Formula	Case	Theory	Remark	Quadrupole coupling C_Q of ²H [MHz]	Field-gradient asymmetry η
amorphous InGaZnO4 with a low mass density of 5.24 g cm⁻³	H atom (neighbours In at 1.86 Å (which has 4 O), In at 1.94 Å (5 O); nearest O at 2.71 and 2.79 Å) at an O vacancy holding one H (charge +1; as H on metal; the missing O was bonded to 2 In and 1 Zn; nearest metals In at 2.0 Å, In at 2.1 Å, Zn at 2.2 Å, Zn at 3.1 Å and Ga at 3.2 Å)	DFT (r2SCAN)	such values missed their lab check, which had only other elements; a learned potential made the glass	0.067	0.05